Computed values

We ran r²SCAN-D4//ωB97X-D3(BJ) on dissociative electron attachment to gas-phase Mo(O)H₂ yielding O⁻ and MoH₂ (remark: not checked against measurements) and found that its thermodynamic threshold energy at 0 K is 4.96 eV.
We ran DFT (r2SCAN) on the Σ37 (743)[-111] symmetric tilt grain boundary in CsCl-type RhAl (remark: may depend on the cell's size) and found that its r_max of interstitial sites (site centre to nearest nucleus) is 2.09 angstrom.
When the reaction Pb (adatom) + Si (top layer) → Pb (top layer) + Si (adatom) (incorporation of an adatom) on clean silicon (001) surface with a 2×1 reconstruction (surface cell area 2.36 nm²) is calculated with HSE06-D3(BJ)//r²SCAN+rVV10 (remark: not checked against measurements), the energy of incorporation, negative when favorable is 0.33 eV.
When vacancy-mediated Ta diffusion in tungsten disilicide [I4/mmm] (on the W sublattice, in a pair with one W vacancy) is calculated with DFT (r2SCAN) (remark: not checked against measurements; may not be converged with the cell's size; a structure wasn't relaxed in its final electronic state), the vacancy–solute binding energy, positive for attraction is 0.03 eV.
When an O atom (bonded to 2 Ga and 2 Zn; 3.77 Å from the defect) at interstitial H (charge +1; as a hydroxyl; nearest metals Ga at 2.4 Å, Zn at 2.5 Å, Zn at 2.5 Å, Ga at 2.7 Å and Ga at 2.8 Å) in amorphous gallium-zinc oxide (2:1 Ga:Zn) is calculated with HSE06 on r²SCAN geometries (remark: such values missed their lab check; a learned potential made the glass; the sign means little, as η is near 1), the ¹⁷O quadrupolar coupling constant C_Q is -2.50 MHz.
When dissociation of adsorbed CH₃N(CH₃)CH₂CH₂NCH₃ into CH₃N(CH₃)CH₂CH₂NCH₂* and H* on Si-terminated CoSi₂(111) is calculated with RPBE//rev-vdW-DF2, the activation energy from the adsorbed reactant is 1.28 eV.
We ran r²SCAN-D4/SMD//B3LYP-D4 on the reaction of SiF₃-NHSiH₃ (SiN cluster model) with liquid water to break the Si-N bond (associative reaction in pure water with 3 more waters included explicitly) (remark: this method missed its lab check; in ωB97M-V/SMD it lies below a neighboring minimum, so is no barrier from that side) and found that its G_rel of the 2nd TS (H transfer, 25 °C, reference: reactants at infinite separation) is -3.7 kJ mol⁻¹.
We ran LAK on r²SCAN geometries on an H atom (neighbours Zn at 1.71 Å (which has 4 O), Zn at 1.85 Å (3 O), In at 1.96 Å (4 O); nearest O at 2.42 and 2.52 Å) at an O vacancy holding two H (charge +1; as two H on metals; the missing O was bonded to 1 In and 3 Zn; nearest metals Zn at 1.7 Å, In at 1.9 Å, Zn at 2.2 Å, Zn at 2.7 Å and In at 3.2 Å) in amorphous indium-zinc oxide (1:2 In:Zn) (remark: a learned potential made the glass; this form is never the stable one in HSE06) and found that its s-projected atomic spin population (PAW sphere) is 0.095 electrons.
We ran hybrid DFT (HSE06) on Al replacing Hf in the TaN(001) / a-HfO₂ / TaN(001) stack with 4.8 O atoms per nm² in excess (site coordinated to 1 N and 6 O, 2.7 Å from the electrode's surface plane at interface 1, 8.0×10¹³ cm⁻²) (remark: one site in one model) and found that its Bader charge transfer from defect to electrode, in electrons gained by the electrode is -0.41 and its Q_Bader(Al) is 2.56 e.
We ran r²SCAN on r²SCAN+rVV10 geometries on an I atom (in I3Ti; bonded to Ti) of reacted TiI4 (split into I3Ti (on Si) and I (on Si)) on bare Si(100), with buckled dimers (p(2×2)) (coverage 0.85 per nm²) (remark: other products may be lower; less sure, as electrons probably drifted into a level that the hole pulls down) and found that its QTAIM charge of I in the presence of the core hole, including the hole's charge is 0.13 e and its adsorbate Bader electron gain in the core-hole state (overstates charge transfer) is 0.41.
When the gas-phase dissociation Ti(NHMe)4 → Ti(NHMe)3 + NHMe is calculated with ωB97M-V//ωB97X-D3(BJ) (remark: not checked against measurements), the BDE at 0 K is 3.36 eV.
We ran DFT-LDA on the polar Pca2₁ phase of HfO₂ with 6.25 cat.% Al and compensating vacancies on 1.56% of O sites ((001) film, -3% biaxial strain, Hf₃₀Al₂O₆₃ SQS cell, single domain, axis 1 = long axis, axis 3 ∥ P (fluorite reference)) (remark: not checked against measurements) and found that its piezoelectric stress constant e33 is -0.10 C/m2, its piezoelectric stress constant e31 is 0.34 C/m2, its piezoelectric stress constant e32 is -1.42 C/m2, its piezoelectric stress constant e15 is 0.26 C/m2 and its piezoelectric stress constant e24 is 1.16 C/m2.
We ran RPBE + transition-state theory with r²SCAN vibrations on V_Hf-V_Si divacancy in dihafnium silicide [I4/mcm] (remark: the same calculation in r2SCAN missed its lab check on diffusion in compounds; a lower path may exist) and found that its log10 D_defect (cm²/s) at 300 °C, in-plane (⊥ c) is -16.2.
We ran hybrid DFT (HSE06) on wurtzite-structure AlN with 4.17% of its cation sites occupied by Nd (no applied stress, one SQS realization with cell contents Al₄₆Nd₂N₄₈, uniformly poled (one domain)) (remark: the same calculation in r2SCAN+rVV10 missed its lab check) and found that its d33 piezoelectric coefficient is 5.9 pm/V, its d31 piezoelectric coefficient is -2.4 pm/V, its d15 piezoelectric coefficient is -3.4 pm/V and its effective d33,f of a film clamped by its substrate, along c is 4.33 pm/V.
We ran ωB97M-V//ωB97X-D3(BJ) on loss of neutral OH from MoO₂(OH)₂⁻ to form MoO₂(OH)⁻ in the gas phase (remark: not checked against measurements) and found that its ΔE of dissociation at 0 K is 4.14 eV.
We ran detailed balance with unit sticking on optB88-vdW//rev-vdW-DF2 on adsorbed CoCl₂ on Al/Co-terminated CoAl(110) (remark: the same calculation in rev-vdW-DF2 missed its lab check on binding energies) and found that its log10 of the desorption rate constant in s⁻¹ at 200 °C is -13.3, its log10 of the desorption rate constant in s⁻¹ at 300 °C is -8.0 and its log10 of the desorption rate constant in s⁻¹ at 400 °C is -4.3.
We ran RPBE on pseudomorphic Zr on W(100) (remark: the same calculation in r2SCAN+rVV10 missed its lab check on wetting) and found that its incremental formation energy per atom of layer 1 vs. unstrained bulk metal (negative values indicate wetting) is -1.54 eV, its incremental formation energy per atom of layer 2 vs. unstrained bulk metal is 0.19 eV, its incremental formation energy per atom of layer 3 vs. unstrained bulk metal is 0.03 eV, its change in surface free energy from the first ML at 0 K, with the metal chemical potential set to the bulk metal is -2.41 J m-2 and its mean adatom binding energy in the first ML, gas-phase atom reference (positive = bound) is 7.20 eV.
When one Sb atom on free-standing graphene with a single C vacancy is calculated with r²SCAN+rVV10 (remark: not checked against measurements), the through-sheet diffusion barrier from where the atom lands is 5.75 eV.
We ran r²SCAN+rVV10 on ZrO₂:(La,Ta) in the polar Pca2₁ phase, on 12.5% and 12.5% of cation sites respectively (zero stress, single Zr₂₄La₄Ta₄O₆₄ SQS, lowest-energy unconstrained switching path found, 32 f.u. reversed) (remark: the polar phase is strongly distorted) and found that its V/N_cation at the transition state is 35.65 Å³ and its calculated band gap (at the transition state) is 4.19 eV.
We ran DFT (r2SCAN) on a N-for-O substitution (N_O) in HZO [Pc] (polar orthorhombic phase, Hf and Zr in alternate (001) planes, charge +3, at a 3-fold site of O, C1 symmetry, atom: the defect's N, with 2 O, 1 Zr and 2 Hf as neighbours) (remark: the structure may be metastable in r2SCAN) and found that its largest wavenumber from the one-atom partial Hessian (rest of the lattice frozen) is 799 cm⁻¹, its Einstein wavenumber along the intermediate principal axis (all other atoms fixed) is 696 cm⁻¹ and its single-atom vibrational frequency in the softest direction with all other atoms frozen is 474 cm⁻¹.
When an O vacancy near the interface of Al2O3 on GaN(0001) (4.8 Å into the amorphous Al2O3 from interface 1, the Ga face, (0001), of GaN against Al2O3, total charge 0, reaction: the O vacancy + H2 → 2 H on its cations) is calculated with HSE06 + transition-state theory with a kT/h prefactor (remark: one path at one site in one model; not checked against measurements), the log10 of the forward rate constant (s⁻¹) from the ZPE-corrected barrier at 125 °C is 0.3, the log10 of the forward rate constant (s⁻¹) from the ZPE-corrected barrier at 400 °C is 5.7, the log10 of the ZPE-corrected reverse rate constant in s⁻¹ at 125 °C is -13.5 and the log10 of the ZPE-corrected reverse rate constant in s⁻¹ at 400 °C is -2.5.
We ran r²SCAN ΔSCF on r²SCAN+rVV10 geometries on a C atom (in C6H6N; bonded to H and 2 C; one of 5 alike) of the adsorbed product of the step OH* + aniline → NHPh* + H2O on hydroxylated anatase TiO₂(001) surface (4.7 terminal OH/nm²) (0.78 nm⁻² coverage) (remark: not checked against measurements; the real surface's full reconstruction is left out; the product may have lower forms) and found that its core-level C 1s binding-energy shift (relative to C bonded to H and 2 C in gaseous aniline, 1.39 and 1.40 Å from its heavy neighbours) is -0.61 eV, its initial-state part of the C 1s shift (relative to C bonded to H and 2 C in gaseous aniline, 1.39 and 1.40 Å from its heavy neighbours) is 0.78 eV and its final-state (screening) part of the C 1s shift (relative to C bonded to H and 2 C in gaseous aniline, 1.39 and 1.40 Å from its heavy neighbours) is -1.39 eV.
When PF* dissociation to F* and P* on the Si-terminated Mo₃Si(110) surface is calculated with RPBE//rev-vdW-DF2 (remark: not checked against measurements), the ΔEr (each adsorbed species calculated separately) is -1.42 eV.
We ran transition-state theory on rev-vdW-DF2//r²SCAN+rVV10 on the reaction iPrOH → C3H7O* + H* (by C-H scission; iPrOH = isopropanol) on bare Cu(111) (0.88 nm² cell, gas at 10 Pa) (remark: this method missed its lab check on sticking probabilities; a structure isn't fully relaxed; with estimated vibrations) and found that its log10(k/s⁻¹) from the adsorbed state at 250 °C is 1.5.
When gaseous Fe(allyl)2 is calculated with ωB97M-V//PBE0-D3(BJ), the ΔE(BS singlet − triplet) is 60.7 kJ mol⁻¹.
When a complex of an Al-for-Ga substitution and a missing Ga atom (Al_Ga–v_Ga) in gallium(III) nitride (charge -3, atom: N with 1 Al at 1.79 Å and 2 Ga at 1.85 Å, 1.8 Å from the defect) is calculated with DFT (r2SCAN), the net Bader charge on N in the ground state is -1.82 e and the defect-induced change in the Bader charge on nitrogen is -0.21 e.
When the superlattice intrinsic stacking fault on (111) in CuAu [P4/mmm] (with a shift of 1/6[11-2], after sliding sideways from the ideal structure) is calculated with LDA on r²SCAN geometries (remark: the same calculation in r2SCAN missed its lab check), the fault energy per unit area is -27.4 mJ/m².
When a single Rh adatom at an A step (with a square microfacet), with Sb in every second site of its edge, of Rh(111) is calculated with r²SCAN+rVV10 (remark: this method missed its lab check on barriers; the adatom is metastable, as it's lower once it enters or rearranges the surface; the slab's magnetism may be an artefact; the added element's arrangement is assumed), the activation energy for adatom hopping on the upper terrace is 0.109 eV, the barrier to adatom hopping along the ascending step edge, on the lower terrace side is 0.631 eV, the interlayer hopping barrier Ea, upper step edge → lower terrace is 0.646 eV, the Ehrlich–Schwoebel barrier for hopping (step-descent saddle energy minus terrace saddle energy) is 0.879 eV, the step-edge exchange barrier for downward transport, referenced to the adatom at the upper edge is 0.004 eV and the additional step-edge barrier for exchange descent, taken as descent saddle energy minus terrace saddle energy is 0.237 eV.
We ran hybrid DFT (HSE06) on a La-for-Hf substitution (La_Hf) in m-hafnium dioxide (charge +2, spin 3/2, about C1 symmetry, nucleus: O with 3 Hf at 2.13 to 2.28 Å and 1 O at 2.37 Å, with the most spin) (remark: a lower, rearranged state exists) and found that its oxygen-17 hyperfine interaction tensor eigenvalue closest to zero is 25.1 MHz, its ¹⁷O A-tensor eigenvalue of intermediate magnitude is 25.2 MHz, its principal component of A(¹⁷O) with the largest absolute value is -95.6 MHz and its core-polarisation term of the isotropic ¹⁷O HFCC is 34.2 MHz.
We ran r²SCAN with semicore states on an O atom (bonded to 1 In and 3 Ga at 1.86 to 2.25 Å) in non-crystalline In–Ga–Zn oxide with [In]:[Ga]:[Zn] = 1:2:1 (non-defective cell, melt-quench realization 3) (remark: such values missed their lab check; a learned potential made the glass) and found that its ¹⁷O quadrupolar coupling constant C_Q is 4.51 MHz.
We ran r²SCAN + Kubo-Greenwood on PBEsol geometries on a-Cu₆₅Si₃₅ (liquid-quenched, without atomic vibrations) (remark: this method missed its lab check on glasses; a learned potential made the glass) and found that its resistivity at 0 K is 118 micro-ohm cm.
We ran rev-vdW-DF2 on an ordered monolayer of the carboxylic acid C7H6O2 (R-COOH → RCOO* + ½ H2, R = phenyl) on clean Mo(110) single-crystal surface (molecules packed at 4.77 per nm², 2 to a cell) (remark: not checked against measurements; a carboxylate has bent over, and binds through its carbon too) and found that its grafting energy per molecule from the vapour onto the ungrafted surface (favourable when negative) is -2.52 eV and its area-normalized reaction energy with respect to the uncoated substrate and the vapor (negative values favorable) is -12.0 eV/nm².